Computed values

[rev-vdW-DF2] interstitial C in the W(100) subsurface, 1.2 carbon atoms per nm², in the most stable of the sites lying up to 2.15 Å under the surface (remark: this method missed its lab check on pure metals): absorption energy (C taken from gaseous CH4 minus 2 H2, negative if exothermic) = 1.72 eV, energy relative to C on the surface = 2.03 eV
[BEEF-vdW on rescaled rev-vdW-DF2 geometries] subsurface interstitial B under the Si-terminated ZrSi2(021) surface, axes c < a < b, 1.6 B atoms/nm², most stable site up to 2.58 Å deep (remark: the same calculation in rev-vdW-DF2 missed its lab check on pure metals; metastable, as a structure with a displaced host atom lies lower): absorption energy (B taken from gaseous BH3 minus 3/2 H2, negative if exothermic) = 0.25 eV, energy relative to B on the surface = 0.84 eV